Calculated properties

Within harmonic transition-state theory on rev-vdW-DF2, the reaction Co(CH3CH(CH3)NCHCHNC(CH3)CH3)(iPr-dad)* → Co(iPr-dad)* + CH3CH(CH3)NCHCHNC(CH3)CH3* on Al/Co-terminated CoAl(110) (iPr-dad: 1,4-diisopropyl-1,4-diazabutadiene) (remark: this method missed its lab check on barriers; the barrier may be far too high, as the path may not begin at the reactant's lowest pose) is found to have a log10 of the backward rate constant in s⁻¹ (300 °C, per site at unit coverages) of -3.9.
Within r2SCAN on r2SCAN+rVV10 geometries, a surface Mo atom (bonded to 2 O and 10 Mo, and to O of the adsorbate; 1.1 Å below the adsorbate-free surface's top heavy atom) beside intact adsorbed butanal on Mo(110), with half a layer of O in threefold hollows (2×1) (coverage 0.89 per nm²) is found to have a Bader charge of Mo (ground state) of 0.82 e and a Bader charge of Mo (with the core hole, counting its charge) of 0.36 e.